Calculated properties

When wurtzite ZnO in P63mc is calculated with r²SCAN, the net spin moment is 0.00 Bohr magnetons per atom. In the lab, ZnO (P63mc) shows a saturation moment per atom of 0.0045 μB (298 K, defect-induced, 480 nm sputtered oxygen-tuned film; thicker films diamagnetic, SQUID magnetometry).
We ran r2SCAN+rVV10 on BiSnTh2SrSb in P3m1 and found that its modulus of rigidity (G) is 32 GPa and its modulus of elasticity in tension is 82 GPa.
When the (112) surface plane of Sr5Ge3 in P4/ncc is calculated with r²SCAN, the CH4 adsorption energy ΔE_ads in the molecular state from r2SCAN is -0.15 eV.
When Ti5Ca2O9 in Pmm2 is calculated with r2SCAN+U, the computed smallest direct gap is 0.49 eV.
When siliceous ferrierite (SiO2) in Immm is calculated with r²SCAN, the E_f is -3.00 eV atom⁻¹. In experiments on SiO2 (alpha, P3121), the formation enthalpy is -910.94 kJ/mol (298 K).
We ran r²SCAN on Pb2Hf3C2 in P-3m1 and found that its V/N is 18.9 Å³/atom.
We ran r2SCAN, against HSE06's band edges on a Mg(Sc) center in Sc3YO6 in Ia-3 and found that its distance of the deepest charge transition level from the closer band edge is 1.07 eV and its EA − EV is 1.07 eV.
We ran r2SCAN+rVV10 on SrSn2O3 in Pcca and found that its net spin moment is 0.00 Bohr magnetons per atom.
We ran r²SCAN on Pd5Ra in P6/mmm and found that its E_f is -0.30 eV atom⁻¹.
We ran r²SCAN on Cu4MgO5 in I4/m and found that its E_f is -1.08 eV atom⁻¹.
When LaLiTe2 in P3m1 is calculated with r2SCAN+rVV10, the net spin moment is 0.00 Bohr magnetons per atom.
When CsNaO in R-3m is calculated with r2SCAN+rVV10, the net spin moment is 0.00 Bohr magnetons per atom.
We ran r²SCAN on the (100) surface plane of FeReP in Pnma (no spin) and found that its vacuum work function is 4.85 eV.
When AlMn3 in Fm-3m is calculated with r²SCAN, the V/N is 14.7 Å³/atom.
When In12FeGdSe21 in P1 is calculated with HSE06, the computed E_gap is 1.40 eV.
We ran DD-RSH-CAM with spin-orbit coupling on BeZnGe2N4 in I-4 and found that its computed DD-RSH-CAM Eg(min. direct) − Eg(fundamental) is 0.00 eV.
We ran r²SCAN on VTaZn2La4O12 in P-1 (remark: the magnetic order is undecided) and found that its site magnetic moment (max.) is 1.47 Bohr magnetons, its saturation magnetisation μ_0M_s is 0.09 T and its energy gain of the FM state over the most stable alternative spin configuration is -4 meV per magnetic atom.
We ran r2SCAN+D4 on GaSiTe in P63mc and found that its density ρ is 4.66 g/cm^3 and its E_compound − E_competing phases is 27 meV per atom.
When Hf7Ca2O16 in R-3 is calculated with r²SCAN, the E_f is -3.74 eV atom⁻¹.
When WTaB2 in Pmmn is calculated with r²SCAN, the density ρ is 14.89 g/cm^3, the E_compound − E_competing phases is 18 meV per atom, the cohesion energy is 7.70 eV atom⁻¹ and the N(EF) is 0.30 per eV per atom.
We ran r²SCAN on Co2GeAs3 in Pm (remark: the magnetic order is undecided) and found that its site magnetic moment (max.) is 0.65 Bohr magnetons, its saturation magnetisation μ_0M_s is 0.00 T, its magnitude of the spin polarization at the Fermi level is 0.00 % and its energy gain of the FM state over the most stable alternative spin configuration is -2 meV per magnetic atom.
When SnPt6Te in I4mm is calculated with r²SCAN, the density ρ is 16.70 g/cm^3, the cohesion energy is 5.17 eV atom⁻¹ and the N(EF) is 0.31 per eV per atom.
When La3AsP2 in P-3m1 is calculated with r2SCAN+rVV10, the bulk modulus B is 76 GPa.
We ran DD-r2SCANH with spin-orbit coupling on Tl2LaCl5 in Pnma and found that its DD-r²SCANH direct–fundamental gap difference Eg,dir − Eg is 0.00 eV.